Computed values

tetragonal platinum(II) sulfide, tantalum-for-platinum substitution (Ta$_{Pt}$), sublattice concentration 1/16 / r²SCAN+rVV10 (remark: doubtful: the moment doesn't fit the electron count, so bands are partly filled on this k-mesh) / theoretical gap between filled and empty levels 0.000 eV
LiSc$_2$NbN$_4$ (space group Fmm2), neutral scandium antisite on the lithium site (Sc$_{Li}$), 32-site supercell / DFT (PBEsol) / theoretical gap between filled and empty levels 0.000 eV
open-framework silicon (Si24), substitutional nickel atom (Ni$_{Si}$) (site 1 of 3), sublattice concentration 1/36 / r2SCAN meta-GGA / theoretical gap between filled and empty levels 0.064 eV
2H-ScCuO$_2$, vanadium-for-copper substitution, with 25% vanadium / r²SCAN+SOC (remark: doubtful: the moment doesn't fit the electron count, so bands are partly filled on this k-mesh) / theoretical gap between filled and empty levels 0.000 eV
Na$_2$AuSb (space group Cmcm), germanium-for-antimony substitution (Ge$_{Sb}$), with 25% germanium / DFT (PBEsol) / theoretical gap between filled and empty levels 0.000 eV
SrGa$_4$O$_7$ (space group C2/c), arsenic-for-oxygen substitution (As$_{O}$) (site 4 of 4), sublattice concentration 1/14 / DFT (PBEsol) / theoretical gap between filled and empty levels 0.000 eV
AsNbO4 (space group P21), neutral As vacancy, 24-atom cell / HISS / theoretical gap between filled and empty levels 2.512 eV / net spin moment of the cell 1 μB / largest spin moment on one atom 0.172 μB
TeO2 (space group P212121), Ni substituting for Te, 25% Ni / DFT (PBEsol) (remark: doubtful: the moment doesn't fit the electron count, so bands are partly filled on this k-mesh) / theoretical gap between filled and empty levels 0.000 eV
Y2CoNiO6 (space group R-3), Zn substituting for Ni, 1 in 4 / r²SCAN+rVV10 / theoretical gap between filled and empty levels 0.247 eV
ScPoBr (space group Pmmn), neutral polonium antisite on the scandium site (Po$_{Sc}$), 24-site supercell / r²SCAN+D3(BJ) / theoretical gap between filled and empty levels 0.000 eV
Sr$_2$MoO$_5$ (space group C2/m), yttrium-for-strontium substitution (Y$_{Sr}$) (6-fold site), sublattice concentration 1/8 / DSH / theoretical gap between filled and empty levels 4.092 eV / net spin moment of the cell 1 μB / largest spin moment on one atom 0.769 μB
Re$_2$S$_3$Te (space group P$\bar{1}$), iodine-for-sulfur substitution (I$_{S}$) (site 2 of 3), sublattice concentration 1/18 / HSE06+D3(BJ) / theoretical gap between filled and empty levels 0.795 eV / net spin moment of the cell 1 μB / largest spin moment on one atom 0.539 μB
W2SeTe3 (space group P-3m1), As substituting for Se, 1 in 8 / HSE06 hybrid DFT / theoretical gap between filled and empty levels 0.000 eV
SnF$_3$ (space group Fm$\bar{3}$m), aluminum-for-tin substitution (Al$_{Sn}$) (site 2 of 2), sublattice concentration 1/8 / HSE06 hybrid DFT / theoretical gap between filled and empty levels 1.240 eV
Ba$_4$NiSbO$_8$ (space group P2/m) / CAM-B3LYP / theoretical gap between filled and empty levels 4.497 eV / largest spin moment on one atom 1.061 μB
Hg$_4$SSe$_3$ (space group Pmn2$_1$), chlorine-for-selenium substitution (Cl$_{Se}$) (site 1 of 2), sublattice concentration 1/12 / r²SCAN+D3(BJ) / theoretical gap between filled and empty levels 0.000 eV